When an iron-for-carbon substitution in 3C-SiC (q = +2, 2 unpaired spins, Fe relaxed into an interstitial-vacancy-like geometry) is calculated with PBEsol (partly with r2SCAN force constants) + T-matrix (remark: not checked against measurements; the defect's scattering is probably a little low; a charged defect's resonance can depend on the cell's size; leaves out scattering by the defect's spin or reorientation; from a small supercell, whose images affect the defect strongly; rough, as it relaxed to another structure than r2SCAN's; that move may be an artifact of one k-point; rough, as its distortion may be an artifact of one k-point; sensitive to a small gap between the defect's levels), the lowest resonant phonon-scattering frequency (sharp or broad, from the scattering phase shifts) is 3.7 THz.
When a substitutional scandium dopant in diamond cubic Si (#227) (charge state +1, Sc relaxed off-center) is calculated with r2SCAN + T-matrix (remark: not checked against measurements; rough, as its electronic state depends on the k-points; rough, as an atom is too loosely held to be harmonic; sensitive to a small gap between the defect's levels), the lowest resonant phonon-scattering frequency (sharp or broad, from the scattering phase shifts) is 1.7 THz.
When interstitial B in diamond-cubic Ge (Fd-3m) (charge +1) is calculated with HSE06 (partly with r2SCAN force constants) + T-matrix (remark: not checked against measurements; from a small supercell, whose images affect the defect strongly), the lowest resonant phonon-scattering frequency (sharp or broad, from the scattering phase shifts) is 2.6 THz.
We ran PBEsol (partly with r2SCAN force constants) + T-matrix on a potassium-for-indium substitution in ZnInGaO4 (#160) (ordered structure, -2 charge state) (remark: not checked against measurements; the defect's scattering is probably a little low; a charged defect's resonance can depend on the cell's size; the real, disordered material conducts heat much less well) and found that its lowest resonant phonon-scattering frequency (sharp or broad, from the scattering phase shifts) is 2.1 THz.
When a rhenium-for-magnesium substitution in rock-salt MgO (charge state +2, 3 unpaired electrons) is calculated with HSE06 (partly with r2SCAN force constants) + T-matrix (remark: not checked against measurements; the defect's scattering is probably a little low; a charged defect's resonance can depend on the cell's size; leaves out scattering by the defect's spin or reorientation), the lowest resonant phonon-scattering frequency (sharp or broad, from the scattering phase shifts) is 4.4 THz.
We ran r2SCAN + T-matrix on P on O's site in monoclinic HfO2 (P21/c) (threefold O site, charge +1, P relaxed off the site, like an interstitial beside a vacancy) (remark: not checked against measurements; the defect's scattering is probably a little low; a charged defect's resonance can depend on the cell's size; the host's anharmonic force constants fit less well than usual) and found that its lowest resonant phonon-scattering frequency (sharp or broad, from the scattering phase shifts) is 6.1 THz.
When the cobalt interstitial in wurtzite AlN (q = -1) is calculated with r2SCAN + T-matrix (remark: not checked against measurements; the defect's scattering is probably a little low; a charged defect's resonance can depend on the cell's size), the lowest resonant phonon-scattering frequency (sharp or broad, from the scattering phase shifts) is 4.5 THz.
We ran r2SCAN + T-matrix on a niobium-for-gallium substitution in wurtzite GaN (#186) (charge state +1, 1 unpaired electron) (remark: not checked against measurements; the defect's scattering is probably a little low; a charged defect's resonance can depend on the cell's size; leaves out scattering by the defect's spin or reorientation) and found that its lowest resonant phonon-scattering frequency (sharp or broad, from the scattering phase shifts) is 2.4 THz.